[optB88-vdW] PbGe4Se3Te2 in R3m, +1.2% biaxial strain in the (0001) plane: calculated VBM–CBM gap = 0.72 eV
[DFT (PBEsol)] tetragonal PbTiO3 in P4mm: calculated VBM–CBM gap = 1.65 eV
[HSE06@PBE] Zn₂SeTe in R3m, biaxial ε∥ = -1%, (0001) plane: calculated VBM–CBM gap = 1.26 eV; vs lab value: unstrained ZnSe0.5Te0.5 (alloy, F-43m): band gap 2.12 eV
[LAK] GaZr₂ in I4/mcm: calculated VBM–CBM gap = 0.00 eV; vs lab value: band gap 0 eV (C16, a metal, no gap)